Computed values

Crystal	Symmetry	Case	Theory	Formation energy [eV/atom]
Pd2Ag5Al	Pbam	-	DFT (r2SCAN)	-0.21
SrPt$_{3}$P	No. 129	-	DFT (r2SCAN)	-0.94
ZnBe$_{2}$Se$_{3}$	No. 9	-	DFT (r2SCAN)	-0.90
fresnoite-type barium titanium germanate	No. 100	-	DFT (r2SCAN)	-2.70
Sr$_{2}$GaO$_{3}$Br	No. 129	-	r2SCAN+rVV10	-2.69
C8H6CdClN3O3S	P21	-	r2SCAN+rVV10	-0.34
Sc0.1In0.9NbO4	P2/c	random alloy	DFT (r2SCAN)	-2.59
In0.378Al0.622Sb	F-43m	random alloy	r2SCAN+rVV10	-0.22